DFT results

| crystal | system | theory | remark | energy measured from that of the AbC AcB stacking sequence [meV per unit cell] | perpendicular distance between facing atomic planes of neighbouring layers [Å] | electrostatic potential offset between vacuum plateaus (top minus bottom) [mV] |
|---|---|---|---|---|---|---|
| HfSSe monolayer (S-Hf-Se from the bottom) on HfSe2, the upper layer displaced by 7/12 of the long diagonal of the cell relative to AbC CbA stacking | bottom-up stacking notation with anions in capitals, lattice-matched by strain, the AbC AcB registry lies at 1/3 | r2SCAN+rVV10 | not checked against measurements | 6.31 | 3.193 | -81.6 |